DFT results

| formula | system | functional | remark | Gibbs adsorption energy within the harmonic approximation at 200 °C and 10 Pa [eV] | Gibbs adsorption energy within the harmonic approximation at 300 °C and 10 Pa [eV] | Gibbs adsorption energy within the harmonic approximation at 400 °C and 10 Pa [eV] |
|---|---|---|---|---|---|---|
| CH2CNH adsorbed on the Al-terminated RuAl(100) surface | - | rev-vdW-DF2 | this method missed its lab check on binding energies | -1.03 | -0.75 | -0.46 |
| HCl on the (321) surface of molybdenum | - | optB88-vdW//rev-vdW-DF2 | the same calculation in rev-vdW-DF2 missed its lab check on binding energies; some starts fell apart, so it may be short-lived | 0.60 | 0.80 | 1.01 |
| I2 adsorbed on the Si-terminated CoSi2(111) surface | - | rev-vdW-DF2 | this method missed its lab check on binding energies; some starts fell apart, so it may be short-lived | 0.04 | 0.27 | 0.50 |
| Zn(C2H5)(1,1,1,5,5,5-hexafluoro-2,4-pentanedionate) on the Rh(111) surface | hfac: hexafluoroacetylacetonate | optB88-vdW//rev-vdW-DF2 | the same calculation in rev-vdW-DF2 missed its lab check on binding energies | -1.16 | -0.84 | -0.52 |
| Ni(Me-amd)2 adsorbed on Al/Ni-terminated NiAl(110) | Me-amd: N,N'-dimethylacetamidinate | optB88-vdW//rev-vdW-DF2 | the same calculation in rev-vdW-DF2 missed its lab check on binding energies | -1.76 | -1.41 | -1.06 |
| HfCl4 adsorbed on Hf/N-terminated HfN(100) | - | rev-vdW-DF2 | this method missed its lab check on binding energies; the program warned about an electronic state | -2.92 | -2.64 | -2.36 |
| Al(iPr-amd)(C2H5)2 adsorbed on Al/Co-terminated CoAl(110) | iPr-amd: N,N'-diisopropylacetamidinate | optB88-vdW//rev-vdW-DF2 | the same calculation in rev-vdW-DF2 missed its lab check on binding energies; some starts fell apart, so it may be short-lived | 0.20 | 0.55 | 0.90 |
| Al(CH3CH(CH2)CH3)I2 surface species on γ-TiAl(110) cut so that Al forms the outermost layer | - | r2SCAN+rVV10//rev-vdW-DF2 | the same calculation in rev-vdW-DF2 missed its lab check on binding energies; some starts fell apart, so it may be short-lived; the slab's lower magnetic state isn't used | -0.65 | -0.36 | -0.08 |